Computed values

Within PBEsol, Ti3NbRu2 (space group P4/mmm) is found to have an atomic volume of 15.0 A^3/atom.
Within HSE06, PbGe3Te4 (space group R3m) (at 1 GPa) is found to have a computed lowest direct bandgap of 0.921 eV and a 50th-percentile optical transition energy of 2.513 eV.
C3H3ClN2O3 (space group P21/m) was studied in r2SCAN+rVV10 (remark: doubtful), where its harmonic average of the effective mass of holes over crystal directions equals 3.348 m_e.
Within PBEsol, orthorhombic CoIr$_{2}$Mo (space group Ama2) (+1% [100] uniaxial strain) is found to have an atomic volume of 13.4 A^3/atom.